Computed values

DFT-r2SCAN predicts that an O vacancy (charge +2) in gallium zinc oxide (amorphous, 1 Ga per 5 Zn) (remark: not checked against measurements; a learned potential made the glass; without the cell's charged background, about 0.2 eV higher per unit of positive charge; with the core hole its sign may differ; some sites include a lasting rearrangement of the glass) has an initial-state O 1s core-electron binding energy shift (ΔCEBE) from the same atoms in the defect-free host, averaged over O within 4 Å of the defect, mean of 29 sites sampled of 0.21 eV, a defect-induced change in the average initial-state 1s binding energy of the same oxygen atoms within 4 Å of the defect (minimum across 29 sites) of -0.09 eV and an initial-state chemical shift of the O 1s binding energy (average for neighbouring O atoms up to 4 Å from the defect, relative to their own defect-free values, upper end of the range over 29 sites) of 0.39 eV. DFT-r2SCAN predicts that an O atom (bonded to 2 Ga; 1.42 Å from the defect) at interstitial H (charge +1; as a hydroxyl; nearest metals Ga at 2.3 Å, Ga at 2.5 Å, In at 2.5 Å, Ga at 2.6 Å and Ga at 3.0 Å) in indium gallium oxide (amorphous, 1 In per 5 Ga) (remark: not checked against measurements; a learned potential made the glass; without the cell's charged background, about 0.2 eV higher per unit of positive charge; with the core hole its sign may differ) has an initial-state O 1s core-level shift (CLS) from the mean O binding energy in the defect-free film of -0.79 eV and an O 1s BE shift (initial state only, same atom, defective minus pristine) of 0.70 eV. DFT-r2SCAN predicts that an O atom (bonded to 1 In and 2 Ga; 2.97 Å from the defect) at interstitial H (charge -1; as a hydroxyl; nearest metals Ga at 2.5 Å, In at 2.7 Å, In at 2.9 Å, In at 2.9 Å and In at 3.0 Å) in amorphous InGaZnO_x (In/Ga/Zn molar ratio 3/2/1) (remark: not checked against measurements; a learned potential made the glass; it may ionize in a larger cell; metals trap two of the electrons, and in HSE06 such forms are almost never as stable as charge +1; includes a lasting rearrangement of the glass; without the cell's charged background, about 0.2 eV higher per unit of positive charge; with the core hole its sign may differ) has an initial-state O 1s core-level shift (CLS) from the mean O binding energy in the defect-free film of -0.09 eV and an O 1s BE shift (initial state only, same atom, defective minus pristine) of 0.05 eV. DFT-r2SCAN predicts that an O atom (bonded to 3 Ga; 3.87 Å from the defect) at an O vacancy (charge 0; the missing O was bonded to 1 In and 2 Ga; nearest metals In at 1.6 Å, Ga at 1.7 Å, Ga at 2.4 Å, Ga at 3.2 Å and Ga at 3.7 Å) in indium gallium oxide (amorphous, 1 In per 2 Ga) (remark: not checked against measurements; a learned potential made the glass; with the core hole its sign may differ) has an initial-state O 1s core-level shift (CLS) from the mean O binding energy in the defect-free film of 0.76 eV and an O 1s BE shift (initial state only, same atom, defective minus pristine) of -0.07 eV. DFT-r2SCAN gives an O atom (bonded to 3 In; 3.07 Å from the defect) at an O vacancy holding one H (charge -1; as H on metal; the missing O was bonded to 4 In; nearest metals In at 2.0 Å, In at 2.2 Å, In at 2.3 Å, In at 2.4 Å and Zn at 3.3 Å) in indium zinc oxide (amorphous, 5 In per 1 Zn) (remark: not checked against measurements; a learned potential made the glass; it may ionize in a larger cell; metals trap two of the electrons, and in HSE06 such forms are almost never as stable as charge +1; without the cell's charged background, about 0.2 eV higher per unit of positive charge; with the core hole its sign may differ) an initial-state O 1s core-level shift (CLS) from the mean O binding energy in the defect-free film of -0.08 eV and an O 1s BE shift (initial state only, same atom, defective minus pristine) of -0.05 eV. DFT-r2SCAN predicts that an O atom (bonded to 2 In and 2 Ga; 2.86 Å from the defect) (the lower in shift of 2 such) at an O vacancy with one H 3.5 Å away (charge -1; as H on metal; the missing O was bonded to 3 In and 1 Zn; the metals nearest to the vacant site are Zn at 1.5 Å, Zn at 1.7 Å, Zn at 1.8 Å, Zn at 2.4 Å and Zn at 3.2 Å) in amorphous InGaZnO4 (a-InGaZnO4) (remark: not checked against measurements; a learned potential made the glass; metals trap two of the electrons, and in HSE06 such forms are almost never as stable as charge +1; includes a lasting rearrangement of the glass; without the cell's charged background, about 0.2 eV higher per unit of positive charge; with the core hole its sign may differ) has an initial-state O 1s core-level shift (CLS) from the mean O binding energy in the defect-free film of -0.08 eV and an O 1s BE shift (initial state only, same atom, defective minus pristine) of -0.06 eV. DFT-r2SCAN predicts that an O atom (bonded to 1 In and 2 Zn; 3.28 Å from the defect) at an O vacancy with one H 3.2 Å away (charge -1; as H on metal; the missing O was bonded to 4 Zn; the metals nearest to the vacant site are Zn at 1.5 Å, Zn at 1.6 Å, Zn at 2.0 Å, Zn at 2.7 Å and Zn at 3.2 Å) in indium zinc oxide (amorphous, 1 In per 3 Zn) (remark: not checked against measurements; a learned potential made the glass; it may ionize in a larger cell; metals trap two of the electrons, and in HSE06 such forms are almost never as stable as charge +1; without the cell's charged background, about 0.2 eV higher per unit of positive charge; with the core hole its sign may differ) has an initial-state O 1s core-level shift (CLS) from the mean O binding energy in the defect-free film of -0.45 eV and an O 1s BE shift (initial state only, same atom, defective minus pristine) of -0.11 eV. DFT-r2SCAN predicts that an O atom (bonded to 2 In and 2 Zn; 3.33 Å from the defect) at interstitial H (charge -1; as H on metal; nearest metals In at 1.9 Å, In at 2.0 Å, Zn at 2.5 Å, Zn at 2.8 Å and In at 3.0 Å) in indium zinc oxide (amorphous, 2 In per 1 Zn) (remark: not checked against measurements; a learned potential made the glass; usually not the lowest form at this charge; without the cell's charged background, about 0.2 eV higher per unit of positive charge; with the core hole its sign may differ) has an initial-state O 1s core-level shift (CLS) from the mean O binding energy in the defect-free film of -0.19 eV and an O 1s BE shift (initial state only, same atom, defective minus pristine) of -0.03 eV. DFT-r2SCAN predicts that an O atom (bonded to 2 Ga and 1 Zn; 3.62 Å from the defect) at an O vacancy (charge 0; the missing O was bonded to 4 Zn; nearest metals Zn at 1.8 Å, Zn at 1.8 Å, Zn at 1.9 Å, Zn at 3.0 Å and Ga at 3.3 Å) in gallium zinc oxide (amorphous, 1 Ga per 1 Zn) (remark: not checked against measurements; a learned potential made the glass; with the core hole its sign may differ) has an initial-state O 1s core-level shift (CLS) from the mean O binding energy in the defect-free film of 0.38 eV and an O 1s BE shift (initial state only, same atom, defective minus pristine) of -0.14 eV. DFT-r2SCAN predicts that an O atom (bonded to 3 In and 1 Ga; 2.67 Å from the defect) at an O vacancy holding one H (charge +1; as H on metal; the missing O was bonded to 4 In; nearest metals In at 2.2 Å, In at 2.2 Å, In at 2.4 Å, In at 2.6 Å and In at 3.6 Å) in indium gallium oxide (amorphous, 2 In per 1 Ga) (remark: not checked against measurements; a learned potential made the glass; without the cell's charged background, about 0.2 eV higher per unit of positive charge; with the core hole its sign may differ) has an initial-state O 1s core-level shift (CLS) from the mean O binding energy in the defect-free film of 0.45 eV and an O 1s BE shift (initial state only, same atom, defective minus pristine) of 0.30 eV. DFT-r2SCAN predicts that an O atom (bonded to 2 Ga and 1 Zn; 2.73 Å from the defect) at interstitial H (charge -1; as H on metal; nearest metals Zn at 1.6 Å, Zn at 2.0 Å, Zn at 2.4 Å, Ga at 2.5 Å and Ga at 2.9 Å) in amorphous Ga-Zn oxide (Ga:Zn = 1:2) (remark: not checked against measurements; a learned potential made the glass; usually not the lowest form at this charge; includes a lasting rearrangement of the glass; without the cell's charged background, about 0.2 eV higher per unit of positive charge; with the core hole its sign may differ) has an initial-state O 1s core-level shift (CLS) from the mean O binding energy in the defect-free film of 0.04 eV and an O 1s BE shift (initial state only, same atom, defective minus pristine) of -0.14 eV. DFT-r2SCAN gives an O atom (bonded to 3 Ga; 1.70 Å from the defect) at interstitial H (charge +1; as a hydroxyl; nearest metals Ga at 2.4 Å, Ga at 2.4 Å, Ga at 2.5 Å, Ga at 2.5 Å and Ga at 2.6 Å) in amorphous Ga2O3 (remark: not checked against measurements; a learned potential made the glass; without the cell's charged background, about 0.2 eV higher per unit of positive charge; with the core hole its sign may differ) an initial-state O 1s core-level shift (CLS) from the mean O binding energy in the defect-free film of 0.25 eV and an O 1s BE shift (initial state only, same atom, defective minus pristine) of 0.45 eV. DFT-r2SCAN gives an O atom (bonded to 3 Ga; 3.09 Å from the defect) at interstitial H (charge +1; as a hydroxyl; nearest metals Ga at 2.4 Å, Ga at 2.5 Å, Ga at 2.9 Å, Ga at 3.1 Å and Zn at 3.3 Å) in amorphous Ga-Zn oxide (Ga:Zn = 5:1) (remark: not checked against measurements; a learned potential made the glass; without the cell's charged background, about 0.2 eV higher per unit of positive charge; with the core hole its sign may differ) an initial-state O 1s core-level shift (CLS) from the mean O binding energy in the defect-free film of 0.50 eV and an O 1s BE shift (initial state only, same atom, defective minus pristine) of 0.60 eV. DFT-r2SCAN predicts that an O atom (bonded to 4 In; 3.13 Å from the defect) at interstitial H (charge -1; as H on metal; nearest metals In at 1.8 Å, In at 1.9 Å, In at 2.9 Å, In at 3.2 Å and In at 3.3 Å) in indium gallium oxide (amorphous, 3 In per 1 Ga) (remark: not checked against measurements; a learned potential made the glass; usually not the lowest form at this charge; without the cell's charged background, about 0.2 eV higher per unit of positive charge; with the core hole its sign may differ) has an initial-state O 1s core-level shift (CLS) from the mean O binding energy in the defect-free film of 0.20 eV and an O 1s BE shift (initial state only, same atom, defective minus pristine) of 0.07 eV. DFT-r2SCAN gives an O atom (bonded to 2 Ga and 1 Zn; 3.34 Å from the defect) at an O vacancy (charge 0; the missing O was bonded to 1 In, 1 Ga and 2 Zn; nearest metals Zn at 1.7 Å, In at 1.7 Å, Zn at 1.8 Å, Ga at 2.4 Å and Ga at 3.6 Å) in amorphous InGaZnO_x (In/Ga/Zn molar ratio 1/4/1) (remark: not checked against measurements; a learned potential made the glass; with the core hole its sign may differ) an initial-state O 1s core-level shift (CLS) from the mean O binding energy in the defect-free film of 0.01 eV and an O 1s BE shift (initial state only, same atom, defective minus pristine) of -0.09 eV. DFT-r2SCAN gives an O atom (bonded to 3 In and 1 Ga; 2.48 Å from the defect) at interstitial H (charge -1; as H on metal; nearest metals In at 1.8 Å, Ga at 1.9 Å, Ga at 2.7 Å, Ga at 3.2 Å and In at 3.2 Å) in amorphous In-Ga-Zn oxide (In:Ga:Zn = 2:1:1) (remark: not checked against measurements; a learned potential made the glass; the structure isn't a minimum in HSE06; usually not the lowest form at this charge; includes a lasting rearrangement of the glass; without the cell's charged background, about 0.2 eV higher per unit of positive charge; with the core hole its sign may differ) an initial-state O 1s core-level shift (CLS) from the mean O binding energy in the defect-free film of 0.05 eV and an O 1s BE shift (initial state only, same atom, defective minus pristine) of -0.23 eV.